At the DFT (LDA) level, a (0001)-oriented Ti3AsSe3 surface (P6_3/m) (8.8 Å slab) shows a density of states within about 0.2 eV of the Fermi level of 1.101 states/eV per atom.

At the vdW-DF2 level, a (110)-oriented Mg2PtSn surface (P4/mmm) (8.9 Å slab) (remark: doubtful) shows a density of states within about 0.2 eV of the Fermi level of 0.408 states/eV per atom.